Computed values

Crystal; Method; Remark; Result
Cs single atom + V_Se(top) + V_Se(bottom), nearest pair, in free-standing 1T-HfSe₂ monolayer; r2SCAN+rVV10; "not checked against measurements; the empty opening is metastable"; barrier to pass through the sheet from where it lands 3.13 eV
single Mg atom on a suspended 1T-PtSe₂ monolayer containing a single Pt vacancy; r2SCAN+rVV10; "not checked against measurements; may not be converged; a trap on the path costs more to leave; from below, a trap on the path costs more to leave; leaving the opening costs more"; barrier to pass through the sheet from where it lands (from below) 1.36 eV
one niobium atom on an unsupported 1T-phase HfS₂ monolayer with one sulfur vacancy on the upper side; r2SCAN+rVV10; not checked against measurements; "barrier to pass through the sheet from where it lands (from above) 2.39 eV; barrier to pass through the sheet from where it lands (from below) 2.76 eV"
one B atom on free-standing monolayer h-BN with a four-atom hole (one B and its three neighbours); rev-vdW-DF2 on r2SCAN+rVV10 geometries; "r2SCAN+rVV10 missed the one such barrier measured; bonds of the sheet break open; only between two bound sites, not for getting free; leaving the opening costs more; changing places with one of the sheet's atoms may be far easier; partly strain, at r2SCAN+rVV10's lattice constant"; barrier to pass through the sheet from where it lands 0.39 eV
one Ti atom on free-standing pristine monolayer 1H-WSe2, at 2% biaxial tension; r2SCAN+rVV10; "not checked against measurements; a trap on the path costs more to leave; assumes that the spin changes freely"; barrier to pass through the sheet from where it lands 0.49 eV
one Cr atom on free-standing pristine monolayer 1H-WSe2, at 6% biaxial tension; HSE06+rVV10 on r2SCAN+rVV10 geometries; "not checked against measurements; the top is a crossing of two electronic states; a trap on the path costs more to leave"; barrier to pass through the sheet from where it lands 1.08 eV
single Zn atom on freestanding monolayer 1H-WSe₂ with one W and three adjacent Se atoms removed from the upper face; rev-vdW-DF2 on r2SCAN+rVV10 geometries; "not checked against measurements; leaving the opening costs more"; "barrier to pass through the sheet from where it lands (from above) 0.36 eV; barrier to pass through the sheet from where it lands (from below) 0.19 eV"
one V atom on free-standing monolayer 1H-MoSe2 with a vacancy of one Mo and three of its Se neighbours (cut from the upper face); HSE06+rVV10 on r2SCAN+rVV10 geometries; "not checked against measurements; leaving the opening costs more"; "barrier to pass through the sheet from where it lands (from above) 0.77 eV; barrier to pass through the sheet from where it lands (from below) 0.77 eV"
one Au atom on free-standing pristine monolayer 1T-PtSe2; RPBE on r2SCAN+rVV10 geometries; "not checked against measurements; may not be converged"; barrier to pass through the sheet from where it lands 1.82 eV